Within RPBE//rev-vdW-DF2, HCHO/C54-TiSi2(111) (Si-terminated) (remark: the same calculation in rev-vdW-DF2 missed its lab check on binding energies) is found to have a harmonic free energy of adsorption at 10 Pa (200 °C) of 0.52 eV, a harmonic free energy of adsorption at 10 Pa (300 °C) of 0.78 eV and a harmonic free energy of adsorption at 10 Pa (400 °C) of 1.04 eV.
the gas-phase oxidative addition MoCp(CO)(NO) + H2 → MoH2Cp(CO)(NO) was studied in ωB97X-D3(BJ) (ωB97X-V for some structures), where its transition-state entropy at 298 K and 1 bar (relative to the separated reactants, quintet path, step 2 of 2) equals -87.2 J/(mol K) and its zero-point contribution to the transition-state enthalpy (relative to the separated reactants, quintet path, step 2 of 2) equals 0.5 kJ/mol.